DFT results

rocksalt CsCl (space group Fm-3m, no. 225), (001)-oriented surface, 10.4-Å-thick slab by DFT-PBE -> valence band maximum below the vacuum level 5.8 eV [lab value: CsCl (Pm-3m): ionisation energy 7.71 eV (photoelectric threshold)]
Hg2MgS3 (space group P3m1, no. 156), (11-20)-oriented surface, 6.2-Å-thick slab by DFT-PBEsol -> valence band maximum below the vacuum level 5.7 eV
CaTe, (110) film, approx. thickness 9 Å, Mg instead of the outermost Ca by DFT-PBEsol -> valence band maximum below the vacuum level 5.1 eV
beta-Y2Si2O7 (space group C2/m), (110) surface, 16.1 Å film by DFT-PBEsol -> valence band maximum below the vacuum level 6.4 eV
γ-In2S3, sheet, 2L by HSE06@PBE -> valence band maximum below the vacuum level 7.4 eV
Sb4Te5Se (space group Cm, no. 8), (010)-oriented surface, 8.5-Å-thick slab by DFT-PBEsol -> valence band maximum below the vacuum level 4.9 eV
Pb4SnSe5 (space group R-3m), (11-20) surface, 4.4 Å film by DFT (r2SCAN) -> valence band maximum below the vacuum level 4.9 eV
GeI2, sheet by HSEsol -> valence band maximum below the vacuum level 6.6 eV
zincblende AlP, (110)-oriented surface, 11.6-Å-thick slab by DFT-PBEsol -> valence band maximum below the vacuum level 5.7 eV
In4NP2As (space group R3m), (11-20) surface, 8.1 Å film by RPBE -> valence band maximum below the vacuum level 5.0 eV
InN, (110) film, around 11 Å in thickness by PBE0@PBE -> valence band maximum below the vacuum level 6.2 eV
InGa2N3 (space group Cmc21), (100) surface, 9.9 Å film by HSE06@PBE -> valence band maximum below the vacuum level 6.8 eV
GaBP2 (space group R3m), (11-20) surface, 3.5 Å film by DFT-PBEsol -> valence band maximum below the vacuum level 5.7 eV
AgBaAs (space group P6_3/mmc, no. 194), (11-20)-oriented surface, 6.8-Å-thick slab by hybrid DFT (HSE06) -> valence band maximum below the vacuum level 3.9 eV
3R-MoSSe, sheet, 1 ML by r2SCAN+rVV10 (remark: doubtful) -> valence band maximum below the vacuum level 6.2 eV
Pb2STe (space group C2/m, no. 12), (010)-oriented surface, 4.4-Å-thick slab by HSE06@PBE -> valence band maximum below the vacuum level 5.1 eV